Calculated properties

[DD-PBE0 on HSE06 geometries] low quartz (silica), point defect Siᵢ, charge +1, spin 1/2, about C1 symmetry, nucleus: O with 2 Si at 1.61 to 1.63 Å, 1.61 Å from the atom with the most spin (remark: the state is in doubt): ¹⁷O Fermi contact term = -7.60 MHz, ¹⁷O anisotropic HFCC A_aniso (A∥ = A_iso + 2A_aniso) = -11.7 MHz, eQV_zz/h at the ¹⁷O nucleus = -4.42 MHz, Voronoi spin population of the atom = 0.067 electrons
[RPBE//rev-vdW-DF2] the reaction CH3CHCH* → CH3CHC* + H* on Al/Co-terminated CoAl(110) (remark: not checked against measurements): energy of reaction with all species adsorbed separately = -0.44 eV
[r2SCAN ΔSCF on r2SCAN+rVV10 geometries] unpassivated silicon (100) in the p(2×2) tilted-dimer structure, surface Si atom (bonded to 3 Si, and to Si of the adsorbate; 0.2 Å below the adsorbate-free surface's top heavy atom) beside reacted SiMe3F (split into C3H9Si (on Si) and F (on Si)), surface coverage 0.85 nm⁻² (remark: its lab check passed, but had no case like this; other products may be lower): Si 2p3/2 core-electron binding energy (CEBE) from the adsorbate-free substrate's vacuum level on a scale anchored to one measured line = 104.14 eV, Si 2p3/2 CLS relative to the substrate component = -0.11 eV, initial-state contribution to the Si 2p3/2 core-level shift relative to the substrate peak = -0.22 eV, core-hole screening contribution to the Si 2p3/2 BE shift relative to the substrate signal = 0.11 eV
[r2SCAN] 2H-WSe2 in P63/mmc, Mo on W's site next to a vacancy of Se, 2H polytype, at the measured lattice, charge 0 (remark: such values missed their lab check, which had only other elements): initial-state Se 3d core-level binding-energy shift relative to the perfect crystal, averaged over 2 atoms 4.1 Å from the defect center = 0.01 eV, initial-state Se 3d core-level binding-energy shift relative to the perfect crystal, averaged over 2 atoms 4.2 Å from the defect center = 0.09 eV, initial-state W 4f core-level binding-energy shift relative to the perfect crystal, averaged over 2 atoms 4.2 Å from the defect center = -0.01 eV, initial-state Se 3d core-level binding-energy shift relative to the perfect crystal, averaged over 2 atoms 4.8 Å from the defect center = 0.10 eV